DFT results

At the DFT-PBEsol level, a Sb atom occupying a Se lattice site (Sb_Se) (5-fold site) in La4 Mn1 O1 Se6 (P6₃mc) (1 out of 12) shows a computed gap between filled and empty levels of 0.000 eV.
At the hybrid DFT (HSE06) level, Mn1 S6 Te2 (C2/m) shows a computed gap between filled and empty levels of 0.075 eV and a largest spin moment on one atom of 3.422 μB.
At the DFT (r2SCAN) level, a neutral In-on-P antisite defect (In_P) (site 1 of 3) in As2 In6 N1 P3 (Pm) (periodic cell with 24 atoms) shows a computed gap between filled and empty levels of 0.000 eV.
At the M06-SX level, At1 Co1 O6 Pb1 (P312) shows a computed gap between filled and empty levels of 1.525 eV.
At the DFT (LDA) level, a neutral Ge interstitial (Geᵢ) in ordered Si₀.₅Ge₀.₅ (Amm2) (+1.5% biaxial strain in the (101̄0) plane, 32-atom supercell) shows a computed gap between filled and empty levels of 0.000 eV.
According to HSE12s, a Fe atom occupying a Ni lattice site (Fe_Ni) in F6 Ni2 Sr1 (P3̄1m) (1 out of 6) has a computed gap between filled and empty levels of 4.377 eV, a net spin moment of the cell of 14 μB and a largest spin moment on one atom of 3.660 μB.
According to DFT-PBEsol, Sc5AlN6 (Cmmm) has a computed gap between filled and empty levels of 0.034 eV.
At the WC level, a Si atom occupying a P lattice site (Si_P) (site 4 of 4) in Ga3 In2 P4 Sb1 (Cm) (1 out of 12) shows a computed gap between filled and empty levels of 0.000 eV.
At the r2SCANh level, Ti substituting for In (next to 3 As and 1 Sb) in In8As7Sb (P-4m2) (1 in 16) shows a computed gap between filled and empty levels of 0.625 eV, a net spin moment of the cell of 1 μB and a largest spin moment on one atom of 0.911 μB.
At the DFT-PBEsol level, a neutral In vacancy (V_In) (site 3 of 4) in Al3 In4 P5 Sb2 (Cm) (periodic cell with 42 atoms) shows a computed gap between filled and empty levels of 0.000 eV.
According to HISS, a neutral In vacancy (V_In) (site 3 of 7) in As4 In7 P1 Sb2 (R3m) (periodic cell with 42 atoms) has a computed gap between filled and empty levels of 0.000 eV.
According to DFT-PBEsol, a Pt atom occupying a Mg lattice site (Pt_Mg) in Mg2 Si1 (Fm3̄m) (1 out of 16) has a computed gap between filled and empty levels of 0.000 eV.
At the DFT-PBEsol level, a neutral Al vacancy (site 2 of 4) in In3GaAl4N8 (P3m1) (48-atom cell) (remark: doubtful: the moment doesn't fit the electron count, so bands are partly filled on this k-mesh) shows a computed gap between filled and empty levels of 0.000 eV.
According to hybrid DFT (HSE06), a Si atom occupying a Sb lattice site (Si_Sb) (site 4 of 5) in Ga6 P1 Sb5 (P3m1) (1 out of 15) has a computed gap between filled and empty levels of 0.000 eV.
According to PBE0-1/3, a neutral As-on-Al antisite defect (As_Al) (site 1 of 3) in Al3 As6 Ga4 Sb1 (Cm) (periodic cell with 56 atoms) has a computed gap between filled and empty levels of 1.287 eV, a net spin moment of the cell of 0.000 μB and a largest spin moment on one atom of 0.000 μB.
At the r2SCAN+D3(BJ)-ATM level, a neutral Hf interstitial in Hf2Sn2S5Se3 (P3m1) (48-atom cell) shows a computed gap between filled and empty levels of 0.000 eV.
According to r2SCAN+D3(BJ), a Ga atom occupying a Zn lattice site (Ga_Zn) (site 4 of 4) in Cd3 Te7 Zn4 (R3m) (with 25% gallium) has a computed gap between filled and empty levels of 0.000 eV.
According to vdW-DF2, Pb1 S2 Sn1 (P1̄) has a computed gap between filled and empty levels of 0.018 eV.
According to hybrid DFT (HSE06), a neutral Cu interstitial in VSbO5 (C2/c) (28-atom cell) has a computed gap between filled and empty levels of 0.000 eV.
At the r2SCAN+D4 level, a neutral Cd-on-Te antisite defect (Cd_Te) (site 6 of 6) in ordered Cd₀.₅Hg₀.₅Te (P3m1) (periodic cell with 36 atoms) shows a computed gap between filled and empty levels of 0.000 eV.
According to HSE06+D3(BJ), a Bi atom occupying a Se lattice site (Bi_Se) (site 2 of 6) in ordered In₁.₅Al₀.₅Se₃ (Cm) (1 out of 18) has a computed gap between filled and empty levels of 0.000 eV.
At the mBEEF level, In substituting for Co in Mn2CoAl (F-43m) (1 in 8) shows a computed gap between filled and empty levels of 0.000 eV.
At the BEEF-vdW level, a S atom occupying an As lattice site (S_As) (next to 3 Ga and 1 In) in As3 Ga3 In1 Sb1 (Pm) (1 out of 12) shows a computed gap between filled and empty levels of 0.000 eV.
According to DFT (r2SCAN), a Br atom occupying a C lattice site (Br_C) (site 3 of 4) in 8H-SiC (with 12.5% bromine) has a computed gap between filled and empty levels of 0.000 eV.